Simulation summary

formula; symmetry; case; functional; remark; result
Ru; P63/mmc; Cu-Cl pair (Cu on Ru's site and Cl off-centre on a vacant Ru site), 96-site supercell; DFT-r2SCAN; -; Cu–Cl distance in the lowest-energy configuration found 2.73 Å
(111) surface of germanium with every outermost atom terminated by a single hydrogen atom; -; etch step (*Ge)SiF3 + H2O(g) → *GeH + SiF3(OH)(g) (H2O breaking the last Si-Ge back bond), 1.25 nm² surface cell; r²SCAN+rVV10; its k-points omit Γ, so the gap may be too wide; position of the slab's lowest empty electronic level after the step and loss of any gaseous product (vacuum level set to zero) -3.20 eV